First-principles data

With r2SCAN, we obtain for Ag₂ScRuO₅ in C2/m a net magnetization of 0.00 μB/atom.
With r²SCAN+rVV10, we obtain for Mn₃C₆N₈S₃ in P6̄ (remark: the magnetic order is undecided) a net magnetization of 0.25 μB/atom.